First-principles data

1. Pb3SnSe4 [R-3m], -3% biaxial strain in the (0001) plane: CHGNet 0.3.0 (machine-learned potential) average volume per atom 29.1 Å³/atom